First-principles data

Compound & Space group & Functional & Remark & Result \\
\hline
Li$_3$TlTiSe$_4$ & P-43m, #215 & r2SCAN+rVV10 & - & VBM-referenced center of mass of the occupied Se 4p partial DOS -1.30 eV \\
DyCo2B2 & I4/mmm & r2SCAN & - & number of electrons in occupied 5d states per Dy atom 2.1; mean energy of the filled dysprosium 5d states measured from the Fermi level -3.34 eV; number of electrons in occupied 3d states per Co atom 7.8; mean energy of the filled cobalt 3d states measured from the Fermi level -2.42 eV; number of electrons in occupied 2p states per B atom 2.6; mean energy of the filled boron 2p states measured from the Fermi level -3.55 eV \\
Co$_2$NiSi & I-4m2, #119 & r2SCAN & - & calculated band-gap energy 0.00 eV \\
Rb$_2$AuBi & Cmcm, #63 & r2SCAN+rVV10 & - & elastic constant C$_{44}$ 12.6 GPa; elastic constant C$_{55}$ 4.8 GPa; elastic constant C$_{66}$ 1.8 GPa \\
Mg$_3$Rh$_2$PtZn$_3$ & P-62m, #189 & r2SCAN & - & real part of the dielectric constant at a wavelength of 633 nm -4.1; ε″(633 nm) 15 \\
YHfSbO6 & P-31c & r2SCAN & - & V$_{zz}$ at the Sb nucleus 2.71 ×10²¹ V/m²; EFG asymmetry parameter η at the Sb site 0.00; magnitude of C$_Q$(Sb) 35.6 MHz; frequency of the uppermost Sb NQR line 10.7 MHz; V$_{zz}$ at the O nucleus 7.43 ×10²¹ V/m²; EFG asymmetry parameter η at the O site 0.38 \\
Sc$_2$ZrC$_2$ & R-3m, #166 & r2SCAN & - & enthalpy of formation -0.74 eV atom⁻¹ \\
Li4Sm3DyTe8 & R-3m, #166 & r2SCAN+rVV10 & 4f levels left out & calculated band gap including spin-orbit coupling 0.82 eV \\
CuNi$_2$TeO$_6$ & P1, #1 & r2SCAN+U & - & mean atoms-in-molecules (AIM) basin volume for Cu 9.2 Å3; mean atoms-in-molecules (AIM) basin volume for Ni 8.9 Å3; mean atoms-in-molecules (AIM) basin volume for Te 8.7 Å3; mean atoms-in-molecules (AIM) basin volume for O 11.6 Å3 \\
Gd2WO6 & P2/c & r2SCAN & - & G-modulus 73.2 GPa; Young's modulus E 190 GPa; negative ratio of transverse to axial strain 0.30; crystal density 8.51 g/cm^3; modulus of hydrostatic compression 156 GPa; universal anisotropic index 0.17 \\
LiPt2CdGa2 & P-3m1 & r2SCAN & - & imaginary part of the dielectric constant due to interband transitions at 0.5 eV 62; imaginary part of the dielectric constant due to interband transitions at 0.75 eV 35; imaginary part of the dielectric constant due to interband transitions at 1 eV 27; imaginary part of the dielectric constant due to interband transitions at 1.25 eV 26; imaginary part of the dielectric constant due to interband transitions at 1.5 eV 24; imaginary part of the dielectric constant due to interband transitions at 2 eV 12 \\
MgTiZn3 & P-1 & r2SCAN & - & V$_{zz}$ at the Mg nucleus 0.72 ×10²¹ V/m²; EFG asymmetry parameter η at the Mg site 0.49; magnitude of C$_Q$(Mg) 3.44 MHz; frequency of the uppermost Mg NQR line 0.991 MHz; V$_{zz}$ at the Ti nucleus -1.89 ×10²¹ V/m²; EFG asymmetry parameter η at the Ti site 0.56 \\